half-monolayer O on Mo(110), (2×1) structure with O in threefold-coordinated hollow sites, one impact of a neutral 50 eV Ar atom, incident at 30° from the normal, on a line that passes 0.18 Å from Mo at the top and 1.82 Å from O 1.1 Å above the top, slab at 0 K, depths below the host's highest atom, negative above it by r²SCAN molecular dynamics (remark: one trajectory, not a mean) => change in potential energy ΔU at t = 24.7 fs 36.22 eV, change in potential energy ΔU at t = 35.4 fs 7.60 eV, change in potential energy ΔU at t = 45.3 fs 16.68 eV, change in potential energy ΔU at t = 54 fs 16.44 eV, change in potential energy ΔU at t = 62.6 fs 15.26 eV, change in potential energy ΔU at t = 71.2 fs 18.45 eV
ZrSiO4 (I41/amd), N on O's site next to P on Si's site, charge 0 by r2SCAN (remark: such values missed their lab check) => O 1s core-electron binding energy shift ΔCEBE referenced to defect-free bulk (initial-state model, mean of 2 atoms at a distance of 3.7 Å from the defect centre) -0.07 eV, O 1s XPS binding energy shift from the pristine host (initial-state approximation, one atom 4.8 Å away from the defect center) -0.17 eV